Calculated properties

We ran optB88-vdW on trigonal TiSi$_{2}$C$_{3}$ in P3m1 (remark: doubtful: it includes the strain energy of another functional's geometry) and found that its formation energy from the elements is 0.45 eV atom⁻¹.